Compound  Space group  Case  Functional  Result
Si2ON2  Cmc21  F on O's site  hybrid DFT (HSE06)  nearest-neighbour F–Si distance, charge state +1 1.78 Å; Δr(F) from the lattice site, q = +1 0.06 Å; nearest-neighbour F–Si distance, charge state -1 1.79 Å; Δr(F) from the lattice site, q = -1 1.53 Å
orthorhombic Si2CN4  No. 41  point defect F_N, at the 8b Wyckoff position with 1 C nearest neighbours, average distance 1.21 Å  hybrid DFT (HSE06)  nearest-neighbour F–Si distance, charge state 0 1.57 Å; Δr(F) from the lattice site, q = 0 0.34 Å